formula & symmetry & method & remark & energy of the lowest-lying plasmon mode for the most conducting or the mean polarization [eV] \\
\hline
TlCu$_{4}$Te$_{4}$ & C2/m & r2SCAN+rVV10, for the best-conducting or the mean polarisation & - & 1.94 \\
ScHfTi$_{2}$N$_{4}$ & R3m & r2SCAN, for the best-conducting or the mean polarisation & above a zero of ε1 at 2.25 eV that is too damped to count & 14.98 \\